Simulation summary

PdCo2Si6 (P-3m1) was studied in PET-OMAD-S (machine-learned potential), where its volume equals 13.5 Å³ per atom.
Within DFT (PBEsol), Ge3Si3N8 (P-6) (-1% [11-20] uniaxial strain) is found to have a volume of 11.3 Å³ per atom.